HSE06 hybrid DFT gives ruthenium incorporated on the iron sublattice (Ru_Fe) in alpha-iron disilicide (substitution level 1/8) a density of states within about 0.4 eV of the Fermi level of 0.268 states/eV per atom.
r2SCAN meta-GGA predicts that tetragonal titanium rhodium silicide (Ti₂RhSi₂) (space group P4/mbm) has a density of states within about 0.4 eV of the Fermi level of 0.500 states/eV per atom.
DFT (PBEsol) predicts that Mn2Ag2AlS6 (space group C2/m) has a density of states within about 0.4 eV of the Fermi level of 0.377 states/eV per atom, a spin polarisation near the Fermi level of -86.86 %, a shear modulus (Hill average) of 15.47 GPa, a Young's modulus (Hill average) of 42.84 GPa, a largest spin moment on one atom of 2.382 μB and a Poisson's ratio (Hill average) of 0.385.
DFT (PBEsol) gives a neutral Ag vacancy (next to 8 Ag and 4 Pd) in Pd2Ag5 (space group P-1) (28-atom cell) a density of states within about 0.4 eV of the Fermi level of 0.309 states/eV per atom.
r2SCAN meta-GGA gives a neutral scandium-on-strontium antisite (Sc_Sr) in monoclinic strontium scandium titanium oxide (Sr₂ScTiO₆) (space group C2/m) (30 atoms/cell) a density of states within about 0.4 eV of the Fermi level of 0.348 states/eV per atom, a spin polarisation near the Fermi level of -32.65 %, a net spin moment of the cell of 1.994 μB and a largest spin moment on one atom of 0.436 μB.
DFT (PBEsol) predicts that BaMoWO6 (space group P312) has a density of states within about 0.4 eV of the Fermi level of 0.386 states/eV per atom, a spin polarisation near the Fermi level of 78.52 % and a largest spin moment on one atom of 1.402 μB.
r2SCAN+D3(BJ) gives Ga substituting for Sn in Zr6AuSn (space group Pm-3) (1 in 4) a density of states within about 0.4 eV of the Fermi level of 0.788 states/eV per atom.
DFT-LDA gives cubic vanadium gallium nitride (V₃Ga₂N) (space group P4₁32) a density of states within about 0.4 eV of the Fermi level of 0.654 states/eV per atom.
r2SCAN meta-GGA gives triclinic Ag₄Cu₈O₁₅F (space group P1) a density of states within about 0.4 eV of the Fermi level of 0.406 states/eV per atom.
HSE06 hybrid DFT gives Sc3Ir2Ga3 (space group P31m) a density of states within about 0.4 eV of the Fermi level of 0.480 states/eV per atom.
N12 predicts that Zn substituting for Mg in MgCoAs (space group Pnma) (1 in 8) has a density of states within about 0.4 eV of the Fermi level of 0.601 states/eV per atom, a spin polarisation near the Fermi level of 2.18 %, a net spin moment of the cell of 1.68 μB and a largest spin moment on one atom of 0.218 μB.
HSE06 hybrid DFT gives a neutral carbon-on-nitrogen antisite (C_N) in trigonal ordered Hf₁.₅Zr₁.₅C₂N (space group P-3m1) (36 atoms/cell) a density of states within about 0.4 eV of the Fermi level of 0.139 states/eV per atom.
SCAN+rVV10 predicts that Ge substituting for Ga in Hf6RuGa2 (space group P-62m) (1 in 6) has a density of states within about 0.4 eV of the Fermi level of 0.890 states/eV per atom.
r2SCAN+SOC predicts that a neutral vacancy on the indium sublattice (V_In) (site 3 of 4) in orthorhombic IrIn₅ intermetallic (space group Pmma) (24 atoms/cell) has a density of states within about 0.4 eV of the Fermi level of 0.402 states/eV per atom.
rev-vdW-DF2 predicts that monoclinic ordered MoSnSe₀.₅S₃.₅ (space group Pm) has a density of states within about 0.4 eV of the Fermi level of 0.433 states/eV per atom and an energy of mixing from MoSnS4 and MoSnSe4 in the Pmmn structure of 1.550 meV/atom.
DFT (PBEsol) predicts that a neutral vacancy on the barium sublattice (V_Ba) in tetragonal barium manganese rhenium oxide (Ba₂MnReO₆) (space group I4/mmm) (30 atoms/cell) has a density of states within about 0.4 eV of the Fermi level of 0.344 states/eV per atom, a spin polarisation near the Fermi level of -10.92 %, a net spin moment of the cell of 12.27 μB and a largest spin moment on one atom of 3.862 μB.